Simulation summary

We ran PBEsol at r2SCAN's lattice on Ti on Hf's site next to interstitial N in monoclinic HfO2 in P21/c (charge +1, C1 symmetry) and found that its average distance between the defect N atom and 2 neighboring O atoms is 1.447 Å. When Ge on Zr's site next to N on O's site in monoclinic ZrO2 in P21/c (charge +3, at a 3-fold site of O, C1 symmetry) is calculated with HSE06 at r2SCAN's lattice, the average distance between the defect N atom and 2 neighboring O atoms is 1.403 Å. When Ge on Y's site next to N on O's site in cubic Y2O3 in Ia-3 (charge +4, C1 symmetry) is calculated with PBEsol at r2SCAN's lattice, the average distance between the defect N atom and 2 neighboring O atoms is 1.454 Å. We ran HSE06 at r2SCAN's lattice on the N-Zn pair (N_O–Zn_Ga) in IGZO in P2/m (C1-symmetry configuration with q = +3, row-wise Ga–Zn order) and found that its average distance between the defect N atom and 2 neighboring O atoms is 1.342 Å. When the N-vacancy pair (N_O–V_In) in c-indium sesquioxide (q = +4, point group C1) is calculated with PBEsol at r2SCAN's lattice (remark: further local modes may be missing), the average distance between the defect N atom and 2 neighboring O atoms is 1.239 Å.